Simulation summary

Task: estimate the GW (G₀W₀@r²SCAN) result for Cd2Zn3Se3Te2 [R3m, no. 160].
Answer: calculated VBM–CBM gap 1.0 eV

Task: estimate the PBEsol result for LaPt2Zn2 [P4/mmm, no. 123].
Answer: volume per atom 19 Å3/atom

Q: What does HSE06+D3(BJ) give for TiSnTaS6 [P3m1, no. 156] (+1% strain along the [11-20] axis, no transverse cell relaxation)?
A: The calculated VBM–CBM gap is 0.0 eV.

Task: estimate the BLYP result for L12 Ni3Pt [Pm-3m] (remark: doubtful).
Answer: Fermi-surface average of vF 2.403 10⁵ m/s